First-principles data

r²SCAN gives Ti4CN in P2/m a per-atom electron population of the occupied Ti(3d) states of 2.7, a mean energy of the filled titanium 3d states measured from the Fermi level of -1.95 eV, a per-atom electron population of the occupied C(2p) states of 3.4, a mean energy of the filled carbon 2p states measured from the Fermi level of -3.50 eV, a per-atom electron population of the occupied N(2p) states of 4.2 and a mean energy of the filled nitrogen 2p states measured from the Fermi level of -5.18 eV.